Simulation summary

trigonal AuAgF6 (gold silver fluoride) [P312, no. 149], neutral interstitial copper atom (Cu_i), 24-atom simulation cell | DD-PBE0 | calculated electronic gap between occupied and empty levels: 0.455 eV | total magnetization of the cell: 1 μB | largest local spin magnetic moment μ_spin: 0.688 μB
AgAlGeO4 [I-4], Pb substituting for Al, 1 in 5 | DD-r2SCANH | calculated electronic gap between occupied and empty levels: 2.472 eV | total magnetization of the cell: 1 μB | largest local spin magnetic moment μ_spin: 0.201 μB
monoclinic ordered Ge0.4375Si0.5625 [Cm, no. 8], arsenic substituting for silicon (As_Si) (site 9 of 9), sublattice concentration 1/27 | DFT (PBEsol) | calculated electronic gap between occupied and empty levels: 0.000 eV
tetragonal ordered Mg0.5Cd0.25Zn0.25S [I-42m, no. 121], bismuth substituting for cadmium (Bi_Cd), sublattice concentration 1/4 | rev-vdW-DF2 | calculated electronic gap between occupied and empty levels: 0.000 eV
tetragonal AgCuHgSiSe4 [I-4, no. 82], bismuth substituting for mercury (Bi_Hg), sublattice concentration 1/4 | DFT-LDA | calculated electronic gap between occupied and empty levels: 0.000 eV
trigonal Sr3Fe3Si2SbO14 [P321, no. 150], zinc substituting for iron (Zn_Fe), sublattice concentration 1/6 | BEEF-vdW (remark: not the ground state) | calculated electronic gap between occupied and empty levels: 0.033 eV
monoclinic In3Ga3P5As [Pm, no. 6], tin substituting for gallium (Sn_Ga) (site 1 of 3), sublattice concentration 1/6 | hybrid DFT (HSE06) | calculated electronic gap between occupied and empty levels: 0.000 eV
tetragonal Cu2CdSnTe4 (copper cadmium tin telluride) [I-42m, no. 121], mercury substituting for copper (Hg_Cu), sublattice concentration 1/8 | DFT (PBEsol) | calculated electronic gap between occupied and empty levels: 0.000 eV
orthorhombic ScBiO4 (scandium bismuth oxide) [Cmmm, no. 65], yttrium substituting for scandium (Y_Sc), sublattice concentration 1/4 | hybrid DFT (HSE06) | calculated electronic gap between occupied and empty levels: 1.888 eV
orthorhombic Cs-Na-Bi compound CsNa2Bi [Pmmn, no. 59], germanium substituting for bismuth (Ge_Bi), 12.5% Ge-doped | DFT (r2SCAN) | calculated electronic gap between occupied and empty levels: 0.000 eV
rhombohedral ordered Cd0.75Hg0.25S0.5Te0.5 [R3m, no. 160] | r2SCAN+D3(BJ) | calculated electronic gap between occupied and empty levels: 0.078 eV
MgMoN2 [P63/mmc], Sc substituting for Mg, 1 in 8 | CAM-B3LYP | calculated electronic gap between occupied and empty levels: 0.000 eV
HgZn3Se2Te2 [R3m] | DFT (PBEsol) | calculated electronic gap between occupied and empty levels: 0.000 eV
monoclinic silicon dioxide (SiO2) [C2, no. 5], vanadium substituting for silicon (site 4 of 4), 5% V-doped | DSH | calculated electronic gap between occupied and empty levels: 8.570 eV | total magnetization of the cell: 1 μB | largest local spin magnetic moment μ_spin: 0.826 μB
tetragonal Tl2MnSnTe4 (thallium manganese tin telluride) [I-42m, no. 121], magnesium substituting for thallium (Mg_Tl), sublattice concentration 1/8 | DFT (PBEsol) (remark: not the ground state) | calculated electronic gap between occupied and empty levels: 0.094 eV
monoclinic Cs2BeO2 (cesium beryllium oxide) [C2/m, no. 12], neutral vacancy on the oxygen sublattice (V_O) (next to 2 Be), 30-atom simulation cell | GW (G₀W₀@r2SCAN) | calculated electronic gap between occupied and empty levels: 2.291 eV
4H-germanium, substitutional tellurium impurity (Te_Ge) (site 2 of 2), sublattice concentration 1/72 | DFT (r2SCAN) | calculated electronic gap between occupied and empty levels: 0.000 eV
monoclinic SrZrPdTe3 (strontium zirconium palladium telluride) [P2_1/m, no. 11], iron substituting for palladium (Fe_Pd), sublattice concentration 1/4 | PBE0 (remark: doubtful: the moment doesn't fit the electron count, so bands are partly filled on this k-mesh) | calculated electronic gap between occupied and empty levels: 0.000 eV | total magnetization of the cell: 3 μB | largest local spin magnetic moment μ_spin: 3.113 μB
RuFeP4 [P2/m], neutral Ru-on-Fe antisite, 24-atom cell | DFT-LDA | calculated electronic gap between occupied and empty levels: 0.159 eV
tetragonal ordered ZnS0.8Te0.2 [I-4, no. 82], neutral interstitial hydrogen atom (H_i), 30-atom simulation cell | hybrid DFT (HSE06) | calculated electronic gap between occupied and empty levels: 1.361 eV | total magnetization of the cell: 1 μB | largest local spin magnetic moment μ_spin: 0.417 μB
orthorhombic ordered InP0.75Sb0.25 [Pmm2, no. 25], iron substituting for indium (Fe_In) (next to 2 P and 2 Sb), sublattice concentration 1/16 | DFT-LDA (remark: doubtful: the moment doesn't fit the electron count, so bands are partly filled on this k-mesh) | calculated electronic gap between occupied and empty levels: 0.000 eV
rhombohedral InAl6Sb7 (indium aluminum antimonide) [R3m, no. 160], neutral vacancy on the antimony sublattice (V_Sb) (site 1 of 7), 42-atom simulation cell | hybrid DFT (HSE06) | calculated electronic gap between occupied and empty levels: 0.000 eV
Cs2PdI2Br4 [I4/mmm], neutral I-on-Pd antisite, 36-atom simulation cell | r2SCAN+D3(BJ)-ATM | calculated electronic gap between occupied and empty levels: 0.000 eV
zinc orthosilicate-II, zirconium substituting for zinc (Zr_Zn), sublattice concentration 1/8 | HSE12s | calculated electronic gap between occupied and empty levels: 2.759 eV
tetragonal barium dioxide [I4/mmm, no. 139], gadolinium substituting for barium (Gd_Ba), sublattice concentration 1/8 | DSH | calculated electronic gap between occupied and empty levels: 5.085 eV | total magnetization of the cell: 6 μB | largest local spin magnetic moment μ_spin: 6.958 μB
SnGe3Si3 [R3m], Sb substituting for Sn (next to 1 Ge and 3 Si), 25% Sb | hybrid DFT (HSE06) | calculated electronic gap between occupied and empty levels: 0.000 eV
tetragonal Cu2HgSnTe4 (copper mercury tin telluride) [I-42m, no. 121], platinum substituting for mercury (Pt_Hg), sublattice concentration 1/4 | vdW-DF2 | calculated electronic gap between occupied and empty levels: 0.000 eV
trigonal ordered In0.75Ga0.25Se [P3m1, no. 156] | rev-vdW-DF2 | calculated electronic gap between occupied and empty levels: 0.133 eV
rhombohedral ordered PbSnS0.5Se1.5 [R-3m, no. 166], neutral vacancy on the sulfur sublattice (V_S), 32-atom simulation cell | rSCAN | calculated electronic gap between occupied and empty levels: 0.000 eV
tetragonal AgCu2BiF8 (silver copper bismuth fluoride) [I-4, no. 82] | hybrid DFT (HSE06) | calculated electronic gap between occupied and empty levels: 3.178 eV | largest local spin magnetic moment μ_spin: 0.826 μB
indium(III) phosphide (InP), rhenium substituting for indium (Re_In), sublattice concentration 1/16 | DFT-LDA | calculated electronic gap between occupied and empty levels: 0.412 eV
trigonal Sn3SeTe2 [P-3m1, no. 164], antimony substituting for selenium (Sb_Se), sublattice concentration 1/4 | DFT (PBEsol) | calculated electronic gap between occupied and empty levels: 0.000 eV